DFT results

r2SCAN gives CuPS3 in P42/mnm, tetragonal (ε_[001] = +1.2%, uniaxial) a lowest optical phonon at the zone centre (negative if imaginary) of 42.69 cm⁻¹, a mean electronic relative permittivity of 6.545 and a long-wavelength refractive index (mean over directions) of 2.558. PET-OMat-S (machine-learned potential) predicts that BaCu3O4 in Cmmm, orthorhombic ((010)-plane biaxial strain: +3%) has a lowest optical phonon at the zone centre (negative if imaginary) of 85.15 cm⁻¹.